Computed values

r2SCAN+rVV10 run on single Ca atom on freestanding InSe monolayer with one Se vacancy in the top Se layer, adsorption from the upper side, relaxed (remark: this method missed its lab check) finished: vertical displacement from the sheet midplane, upward positive = 3.84 angstrom
r2SCAN+rVV10 run on Hf adatom on free-standing O-doped 1H-WSe2 monolayer (one upper-face Se replaced by O), at the top of the penetration barrier (remark: the top is a crossing of two electronic states; the highest hop lies on one face, not in the crossing) finished: vertical displacement from the sheet midplane, upward positive = -3.25 angstrom, electrons lost by Hf according to Bader charge analysis = 1.09 e, minimum Hf–Se separation = 2.50 angstrom, minimum Hf–W separation = 3.26 angstrom, deformation energy of the sheet = 1.09 eV
r2SCAN+rVV10 run on single Cd atom on S-deficient freestanding monolayer 1T-PtS2, one S atom removed from the top surface, at the top of the penetration barrier finished: vertical displacement from the sheet midplane, upward positive = 1.18 angstrom, electrons lost by Cd according to Bader charge analysis = 0.68 e, Hirshfeld-partitioned spin magnetization on Cd = 0.00 Bohr magnetons, total magnetisation = 0.0 Bohr magnetons, minimum Cd–Pt separation = 2.57 angstrom, deformation energy of the sheet = 3.72 eV
r2SCAN+rVV10 run on one C atom on free-standing monolayer h-BN with a Stone–Wales defect, binding site reached from the upper side, the two sides of the relaxed defect differing (remark: bonds of the sheet break open; the atom heals the defect) finished: guest z-position relative to the sheet's mid-plane, positive upward = 0.05 angstrom, atoms-in-molecules (Bader) charge of the carbon atom = -1.02 e, site-projected magnetic moment of C inside its PAW sphere = 0.13 Bohr magnetons, minimum C(guest)–N(sheet) distance = 1.37 angstrom, minimum C(guest)–B(sheet) distance = 1.50 angstrom, maximum displacement d_max of any atom in the sheet = 1.70 angstrom
r2SCAN+rVV10 run on Ta adatom on free-standing O-doped 1H-MoTe2 monolayer (one upper-face Te replaced by O), adsorption from the upper side, relaxed (remark: this method missed its lab check) finished: vertical displacement from the sheet midplane, upward positive = 0.05 angstrom
r2SCAN+rVV10 run on Cs adatom on free-standing O-doped 1H-WSe2 monolayer (one upper-face Se replaced by O), adsorption from the upper side, relaxed (remark: this method missed its lab check) finished: vertical displacement from the sheet midplane, upward positive = 3.87 angstrom
r2SCAN+rVV10 run on Ga adatom on free-standing O-doped 1H-WSe2 monolayer (one upper-face Se replaced by O), at the top of the penetration barrier finished: vertical displacement from the sheet midplane, upward positive = 1.28 angstrom, electrons lost by Ga according to Bader charge analysis = 0.67 e, Hirshfeld-partitioned spin magnetization on Ga = 0.01 Bohr magnetons, total magnetisation = 1 Bohr magnetons, minimum Ga–Se separation = 2.24 angstrom, minimum Ga–W separation = 2.38 angstrom
r2SCAN+rVV10 run on one Cl atom on free-standing monolayer 1H-MoS2 with O in place of one S of the upper face, where it lands from below finished: guest z-position relative to the sheet's mid-plane, positive upward = -3.94 angstrom, atoms-in-molecules (Bader) charge of the chlorine atom = -0.32 e, site-projected magnetic moment of Cl inside its PAW sphere = 0.40 Bohr magnetons, minimum Cl(guest)–S(sheet) distance = 2.43 angstrom, maximum displacement d_max of any atom in the sheet = 0.05 angstrom, total magnetization = 1 Bohr magnetons